a bilayer of HfSSe (Se-Hf-S from the bottom) on HfSSe (S-Hf-Se from the bottom) sliding from AbC AbC to AbC BcA stacking (site order: bottom to top, uppercase = anion) was studied in rev-vdW-DF2 (remark: not checked against measurements; sensitive to the choice of valence shells), where its interlayer binding energy (in AbC AbC stacking) equals 20.03 meV/Å², its sliding barrier (out of AbC AbC stacking) equals 32.63 meV per unit cell, its sliding barrier per area (out of AbC AbC stacking) equals 2.790 meV/Å², its sliding barrier (out of AbC BcA stacking) equals 3.67 meV per unit cell and its peak interlayer shear stress (out of AbC AbC stacking) equals 528 MPa.
Within rev-vdW-DF2, a parallel bilayer of CdBr2 sliding from AbC AbC to AbC BcA stacking (sites lettered from the bottom, anions in capitals) (remark: not checked against measurements; sensitive to the choice of valence shells) is found to have an interlayer binding energy (in AbC AbC stacking) of 12.36 meV/Å², a sliding barrier (out of AbC AbC stacking) of 14.51 meV per unit cell, a sliding barrier per area (out of AbC AbC stacking) of 1.058 meV/Å², a sliding barrier (out of AbC BcA stacking) of 12.22 meV per unit cell and a peak interlayer shear stress (out of AbC AbC stacking) of 225 MPa.